First-principles data

double perovskite Ba2LuRuO6, relaxed from P-1 by DFT-PBEsol (remark: not the ground state) => enthalpy of formation -2.59 eV/atom
BaAu2GeS2Se2 in P21212, #18, in the SrAu2GeS2Se2 lattice by mBEEF => calculated bandgap 1.41 eV
YAgAl in C2/m by BLYP => density of states N(E) averaged over approximately E_F ± 0.2 eV 0.599 states/eV per atom
Cd6Cu intermetallic in R-3, #148 by r2SCAN-L => density of states N(E) averaged over approximately E_F ± 0.2 eV 0.288 states/eV per atom